CdScPS in R3m / B3LYP / calculated band gap: 3.08 eV
V3Mn4Ge in R-3m / PBEsol / formation energy: -0.36 eV per atom
CoNi4Al5 in P3m1, at 4 GPa / MS1 / density of states within about 0.2 eV of the Fermi level: 0.530 states/eV per atom / spin polarisation near the Fermi level: -19.90 % / largest spin moment on one atom: 1.491 μB
TiCuPtAl in F-43m / PBEsol (remark: without LO-TO splitting) / highest zone-center phonon frequency: 286 cm⁻¹
dicobalt carbide in Pnnm, -1.5% uniaxial strain along [100] / PBEsol / energy relative to the unstrained cell: 1.359 meV/atom / uniaxial stress, positive in tension: -3.267 GPa
Ti2Hf2O7 in C2/m, on the lattice of Lu2Hf2O7 / PBEsol / reflectance at 589 nm: 12.18 % / refractive index at 589 nm: 2.071 / extinction coefficient at 589 nm: 0.044 / refractive index at 193 nm: 2.267 / extinction coefficient at 193 nm: 1.257
CoNi3Pd2 in P3m1 / MACE-MPA-0 (machine-learned potential) (remark: without LO-TO splitting) / highest zone-center phonon frequency: 258 cm⁻¹
C7H8S in P2_1 / HSE12 / calculated smallest direct gap: 5.098 eV